First-principles data

DFT (r2SCAN) predicts that V_O⁰ in Ge₂O₇Sr₂Zn melilite (4e site (0.36, 0.86, 0.72), under O-rich conditions) has an unrelaxed formation energy E_f of 4.17 eV and a change in total magnetic moment of 0.0 μ_B.